Simulation summary

Calculations on one H$_2$S molecule interacting with a free-standing graphene sheet with a ring hexavacancy whose 6 edge atoms are each bonded to one H atom with transition-state theory on RPBE-D3(0) on r²SCAN+rVV10 geometries (remark: not checked against measurements; rough, by a factor of ten or more; no tunnelling) yield a log10 of the crossing frequency in s⁻¹ through a single pore from the gas at 1 bar, 25 °C of -41.4 and a log10 of the crossing frequency in s⁻¹ through a single pore from the gas at 1 bar, 400 °C of -16.1.
Calculations on one CO molecule on suspended single-layer h-BN with a tetravacancy (one N plus its three neighbors) whose 6 edge atoms are substituted with O with transition-state theory on r²SCAN+rVV10 (remark: not checked against measurements; rough, by a factor of ten or more; no tunnelling) yield a log10 of the crossing frequency in s⁻¹ through a single pore from the gas at 1 bar, 25 °C of -6.0, a log10(prefactor/s⁻¹) for single-pore barrier crossing from the gas (p = 1 bar, T = 25 °C) of 3.7, a log10 of the crossing frequency in s⁻¹ through a single pore from the gas at 1 bar, 400 °C of 0.0 and a log10(prefactor/s⁻¹) for single-pore barrier crossing from the gas (p = 1 bar, T = 400 °C) of 4.3.